Calculated properties

HfZrTi2O8 (space group Cmm2)
functional: PET-MAD-S 1.6 (machine-learned potential)
lowest optical phonon at the zone centre (negative if imaginary): 34.12 cm⁻¹

InGa2AlO6 (space group Cm)
functional: MACE-MPA-0 (machine-learned potential)
lowest optical phonon at the zone centre (negative if imaginary): 86.71 cm⁻¹